Compound	Case	Theory	Total spin population on the C atoms [electrons]	Total spin population on the F atoms [electrons]	Total spin population on the O atoms [electrons]	Total spin population on the Si atoms [electrons]
4H-SiC	O_C–F_i, 4H polytype, quasi-cubic carbon site, 0 charge state, spin-1/2, approximately Cs symmetry	DFT-HSE06	0.24	0.02	0.01	0.73